First-principles data

Task: estimate the DD-PBE0 on HSE06 geometries result for the C_{Si}–S_{C} center in 4H-SiC (space group P63mc, no. 186) (4H polytype, charge +1, spin 1/2, on the hexagonal site of C and the quasi-cubic site of Si, about Cs symmetry, nucleus: C with 3 C at 1.56 to 1.58 Å, part of the defect and with the most spin).
Answer: isotropic ¹³C hyperfine coupling constant 92.1 MHz, dipolar part of the ¹³C hyperfine interaction, (A∥ − A_iso)/2 57.5 MHz and integrated spin magnetization in the atom's Voronoi volume 0.527 electrons